Simulation summary

Compound & Space group & System & Method & Remark & Result \\
\hline
gas-phase dissociation SiMe3(CH2tBu) → SiMe2(CH2tBu) + CH3 & - & - & PBE0-D3(BJ)//ωB97X-D3(BJ) & not checked against measurements & bond cleavage energy at 0 K 3.71 eV \\
CuO (copper(II) oxide) & P4₂/mmc & - & rev-vdW-DF2 & open d shells are described poorly without a U & minimum Cu-Cu distance 2.923 angstrom; d_min(Cu-O) 1.947 angstrom; minimum O-O distance 2.573 angstrom \\
InGaZnO₄ in the amorphous state & - & O atom (bonded to 2 In and 1 Ga; 3.11 Å from the defect) at an O vacancy (charge +2; the missing O was bonded to 1 In, 2 Ga and 1 Zn; nearest metals Ga at 2.2 Å, Ga at 2.2 Å, In at 2.3 Å, Zn at 2.7 Å and In at 3.3 Å) & r2SCAN meta-GGA & such values missed their lab check; a learned potential made the glass & ¹⁷O C_Q 5.80 MHz; asymmetry parameter η of the electric field gradient tensor 0.33 \\
WOCl4 adsorbed on bare α-Al2O3(0001) & - & coverage 0.73 per nm², intact & ωB97M-V//r2SCAN+rVV10 & not checked against measurements; partly dissociated, with a bond stretched by over 18%; at best metastable, as a reacted form is lower in r2SCAN+rVV10; a bond of the surface opens & E_ad (negative values indicate attraction to the surface) -2.93 eV \\
atomic Cl adsorbed on α-cristobalite SiO2(101) with 2.4 OSiMe3 and 2.4 OH per nm² & - & coverage 0.61 per nm² & rev-vdW-DF2//r2SCAN+rVV10 & not checked against measurements; one of several forms of this termination; at best metastable, as a reacted form is lower in r2SCAN+rVV10 & E_ad (negative values indicate attraction to the surface) -0.71 eV; adsorption energy referenced to half a gas-phase Cl₂ molecule 0.70 eV \\
4H-SiC & P63mc & Pd migration by the interstitial mechanism, path: the lowest for long-range travel within one plane, charge 0 & DFT (PBEsol) & not checked against measurements & migration barrier 0.88 eV \\
aqueous cleavage of the Si-O bond of Si(OH)2-O in the ring Si(OH)2O(SiH2O)4 (a cluster model of SiO2) by water (helped by H3PO4) & - & plus 3 explicit H2O, etchant conc. 1 M, proceeding associatively & LC-ωPBE-D3(BJ)/SMD//B3LYP-D4 & this method missed its lab check & Gibbs energy change ΔG for forming the prereaction complex from the separated reactants at 25 °C 7.6 kJ/mol; first transition-state free energy referenced to the reactants at infinite separation (silicon–oxygen bond formation, 25 °C) 60.1 kJ/mol; Gibbs free energy at 25 °C of adduct intermediate Int1 referenced to the infinitely separated reactants 45.6 kJ/mol; Gibbs free energy change from the separated reactants to the second intermediate, an adduct, at 25 °C 80.1 kJ/mol; Gibbs energy of the third activated complex (breaking of the Si-O bond and transfer of H) minus that of the separated reactants at 25 °C 83.3 kJ/mol; G_rel of the product complex (25 °C, reference: infinitely separated reactants) 30.8 kJ/mol \\
monoclinic hafnium dioxide & - & aluminum incorporated on the hafnium sublattice, 1E20 defects/cc, defect charge -1, free-carrier scattering off & PBEsol (partly with r2SCAN force constants) + T-matrix and Boltzmann transport & the same calculation in r2SCAN missed its lab check on dopants that give free carriers; the defect's scattering is probably a little low; the host's anharmonic force constants fit less well than usual & mode-averaged phonon-defect scattering rate at 1.5 THz with only the interatomic force constants (IFCs) perturbed 4.9 ns⁻¹; mode-averaged phonon-defect scattering rate at 2 THz with only the interatomic force constants (IFCs) perturbed 35 ns⁻¹; mode-averaged phonon-defect scattering rate at 3 THz with only the interatomic force constants (IFCs) perturbed 77 ns⁻¹; mode-averaged phonon-defect scattering rate at 4 THz with only the interatomic force constants (IFCs) perturbed 62 ns⁻¹; mode-averaged phonon-defect scattering rate at 6 THz with only the interatomic force constants (IFCs) perturbed 67 ns⁻¹; mode-averaged phonon-defect scattering rate at 8 THz with only the interatomic force constants (IFCs) perturbed 83 ns⁻¹ \\